Simulation summary

* HgZnGeS4 in I-4: r²SCAN zinc electric field gradient (V_zz) 2.31 ×10²¹ V/m², Zn-site field-gradient asymmetry parameter 0.00, magnitude of the Zn quadrupole coupling constant 6.81 MHz, maximum zinc nuclear quadrupole resonance (NQR) frequency 2.04 MHz, germanium electric field gradient (V_zz) 0.54 ×10²¹ V/m², Ge-site field-gradient asymmetry parameter 0.00